GeBi₂Se₂Te₂, sheet
functional: HSE06
remark: doubtful
electron affinity: 5.3 eV

trigonal ordered SnS₁.₅Se₀.₅ (P3m1, no. 156), -1% biaxial strain in the (0001) plane
functional: PBE+D3(BJ)
lattice constant a: 3.672 Å
lattice constant c: 11.85 Å
density: 4.952 g/cm³
mean distance to the nearest neighbour: 2.602 Å
shortest distance from Sn to its first shell of neighbours: 2.582 Å
longest distance from Sn to its first shell of neighbours: 2.679 Å